Calculated properties

compound & symmetry & system & method & result \\
\hline
Ni$_{2}$CuZn$_{3}$ (1 1 0) & P4/mmm & 7.6 Å thick film & DFT (PBEsol) & mean nearest-neighbour distance 2.453 Å; slab thickness d between the centres of the outermost atoms 5.843 Å; closest atom–atom distance 2.394 Å \\
Ge$_{2}$BiSb$_{3}$Te$_{8}$ & Cm & atomically thin sheet, 1 monolayer & rev-vdW-DF2 & mean nearest-neighbour distance 2.973 Å; z$_{max}$ − z$_{min}$ of the atomic positions 11.24 Å; lattice parameter a 4.254 Å; unit cell dimension b 7.369 Å \\